Calculated properties

- BiPt2La2 (P4/mbm): r²SCAN+rVV10 Bi 6s orbital occupancy per atom 1.7, centre of gravity of the occupied Bi 6s states with respect to the Fermi energy -11.07 eV, Bi 6p orbital occupancy per atom 3.3, centre of gravity of the occupied Bi 6p states with respect to the Fermi energy -2.73 eV